When Cd_Si (site 5 of 5) in 15R-SiC (1 in 35) is calculated with LDA, the net μ_spin per cell is 1.968 μ_B and the max. atomic spin moment m_s is 0.116 μ_B. When a two-dimensional crystal of tantalum cobalt telluride TaCoTe₂ (space group P2₁/c, No. 14) (1 layer) is calculated with r2SCAN+rVV10, the D(E) averaged from about 0.2 eV below to about 0.2 eV above E_F is 0.427 states/eV per atom. We ran HSE06 on Hf_Zr in zirconium titanium chromium nitride Zr₂Ti₃CrN₆ (space group P1̄, No. 2) (1 in 4) and found that its D(E) averaged from about 0.4 eV below to about 0.4 eV above E_F is 0.291 states/eV per atom, its spin polarization near the Fermi level is -16.79 %, its net μ_spin per cell is 3.728 μ_B and its max. atomic spin moment m_s is 2.461 μ_B. When the (110) surface plane of cesium telluride Cs₂Te₃ (space group Cmc2₁, No. 36) (13.7 Å film) is calculated with HSE06@PBE, the EA is 2.97 eV. We ran PET-OMAD-S (machine-learned potential) on Zn substituting for Si in Mg3Y3PtSi2 (space group P31m) (1 in 12) and found that its substitution energy is 1.36 eV. When Tl2InN3O6 (space group C2) is calculated with PBEsol, the calculated band-gap energy is 1.01 eV. We ran optB88-vdW on the titanium tungsten nitride TiWN₂ (space group P3m1, No. 156) and found that its calculated band-gap energy is 0.00 eV. We ran HSE06 on In substituting for Al in AgCuAl2S4 (space group I-42m) (1 in 8) and found that its calculated max. energy gap near E_F is 2.278 eV and its calculated occupied-unoccupied gap is 2.278 eV. We ran BEEF-vdW on Ni substituting for Co (site 1 of 2) in MgCo3O6 (space group C2/m) (1 in 9) (remark: doubtful: it includes the strain energy of another functional's geometry) and found that its substitution energy is 0.61 eV. When Pd substituting for Cu (site 4 of 4) in Ag3Cu2 (space group P4mm) (1 in 16) is calculated with r²SCAN, the substitution energy is -0.53 eV. We ran HSE06 on the (110) surface plane of TaPdZn₂ intermetallic (space group P4/mmm, No. 123) (8.1 Å film) and found that its calculated band-gap energy is 0.00 eV. When the (110) surface plane of WCo₃Al₂ intermetallic (space group P4/mmm, No. 123) (3.9 Å film) is calculated with PBEsol, the calculated band-gap energy is 0.00 eV.